GFN1-xTB (tight binding) run on PbGe₁₁ (#21) finished: DOS within ~0.4 eV of EF = 0.079 states/eV per atom, GH = 29.40 GPa, isotropic Young's modulus in the Voigt–Reuss–Hill (VRH) scheme = 76.75 GPa, Poisson's ratio (Hill) = 0.305, polycrystalline P-wave velocity = 4.386 km s⁻¹, polycrystalline transverse sound velocity = 2.322 km s⁻¹
optPBE-vdW run on rutile VO₂ (#136) finished: DOS within ~0.4 eV of EF = 0.557 states/eV per atom, spin polarisation near the Fermi level = 80.20 %, max. atomic spin moment ms = 1.036 Bohr magnetons
HLE17 run on NiPt₆Fe (#123) finished: DOS within ~0.4 eV of EF = 1.166 states/eV per atom, spin polarisation near the Fermi level = -20.31 %, max. atomic spin moment ms = 3.381 Bohr magnetons
rVV10 run on In₂Sb₄N₃P₃ (#156) finished: DOS within ~0.4 eV of EF = 0.373 states/eV per atom
HSE06 run on In3TiSn2O6 (C2/c) finished: DOS within ~0.4 eV of EF = 0.119 states/eV per atom
PBEsol run on GaCoW₄S₈ (#216), keeping the Cr₄CoGaS₈ lattice finished: DOS within ~0.4 eV of EF = 0.525 states/eV per atom
TM run on Al₅Ga₃N₇P (#156) finished: DOS within ~0.4 eV of EF = 0.062 states/eV per atom
PBEsol run on AlCuIrNb (#129) finished: DOS within ~0.4 eV of EF = 0.642 states/eV per atom, energy relative to the ordered F-43m structure = 71.35 meV atom⁻¹
PBEsol run on Al₂CuNiRu₂ (#99), under 5 GPa finished: DOS within ~0.4 eV of EF = 0.830 states/eV per atom
OFR2 run on MoCrP₂ (#187), P-6m2 ordered phase, 6% dissimilar pairs finished: DOS within ~0.4 eV of EF = 0.532 states/eV per atom
LDA run on Nb₅TaP₆ (#38), (100) biaxial strain, ε = -3% finished: DOS within ~0.4 eV of EF = 0.282 states/eV per atom, elastic strain energy = 27.45 meV atom⁻¹, mean in-plane stress σ∥ (positive = tensile) = -9.858 GPa
r²SCAN run on Al₃In₃P₅Sb (#156), +3% biaxial strain parallel to (10-10), zero out-of-plane strain finished: DOS within ~0.4 eV of EF = 0.074 states/eV per atom, elastic strain energy = 21.51 meV atom⁻¹, mean in-plane stress σ∥ (positive = tensile) = 4.495 GPa
HSE06+D3(BJ) run on 4H(a)-TaSe₂ finished: DOS within ~0.4 eV of EF = 0.509 states/eV per atom
PBEsol run on CrInO₂ (#12) finished: DOS within ~0.4 eV of EF = 0.286 states/eV per atom, max. atomic spin moment ms = 2.653 Bohr magnetons
r²SCAN run on W16AgAu (C2/m) finished: DOS within ~0.4 eV of EF = 0.655 states/eV per atom
r²SCAN run on Ba4TeSI2 (P2/m) finished: DOS within ~0.4 eV of EF = 0.466 states/eV per atom
r²SCAN run on Hf₂Mg₂SbAs (#63), (001) biaxial strain, ε = +0.5% finished: DOS within ~0.4 eV of EF = 0.403 states/eV per atom, elastic strain energy = 0.685 meV atom⁻¹, mean in-plane stress σ∥ (positive = tensile) = 0.995 GPa
r2SCAN+D3(BJ) run on ReMoS₄ (#164), under 1.5 GPa finished: DOS within ~0.4 eV of EF = 0.513 states/eV per atom
r2SCAN+SOC run on Ta₆S (#2) finished: DOS within ~0.4 eV of EF = 0.586 states/eV per atom
SOGGA run on CrKF₆ (#148), UUD spin structure finished: DOS within ~0.4 eV of EF = 0.519 states/eV per atom, spin polarisation near the Fermi level = 32.39 %, max. atomic spin moment ms = 0.978 Bohr magnetons, ΔE relative to the FM-initialised state = 21.24 meV per Cr atom
WC run on Pt16BiSb (C2/m) finished: DOS within ~0.4 eV of EF = 0.992 states/eV per atom
r²SCAN run on Ni₂FeRhO₆ (#146), R3 ordered phase, 50% dissimilar pairs finished: DOS within ~0.4 eV of EF = 0.342 states/eV per atom, spin polarisation near the Fermi level = 89.96 %, max. atomic spin moment ms = 4.000 Bohr magnetons, energy relative to the R3 ordering with 100% unlike pairs = 3.740 meV atom⁻¹
MS-B86bl run on Zn₁₇Ce₂ (#166) finished: DOS within ~0.4 eV of EF = 0.669 states/eV per atom, spin polarisation near the Fermi level = 57.90 %, max. atomic spin moment ms = 0.710 Bohr magnetons
HSE06 run on In₅Fe (#140) finished: DOS within ~0.4 eV of EF = 0.374 states/eV per atom, spin polarisation near the Fermi level = -14.01 %, max. atomic spin moment ms = 3.122 Bohr magnetons